Calculated properties

1. GeSb<sub>2</sub>Se<sub>4</sub> (R3m): r2SCAN (remark: doubtful: the gap is so narrow that the bands may be inverted) mean electron effective mass 0.66 electron masses